- Ir4Zn3Ge (space group Im-3m): r²SCAN direction-averaged CLTE at 300 K (full QHA with r2SCAN) 10.7 ppm/°C, degree of cancellation of the positive thermal expansivity contribution by negative-γ phonon modes at T = 300 K (r2SCAN meta-GGA) 0.0 %